DFT results

formula & space group & theory & real part of the relative permittivity at 633 nm & imaginary part of the dielectric constant at a wavelength of 633 nm \\
\hline
Hf3TiZn2 & P4mm & DFT (r2SCAN) & 7.2 & 22 \\
CaPt2Al3 & C2/m & DFT (r2SCAN) & -13 & 11 \\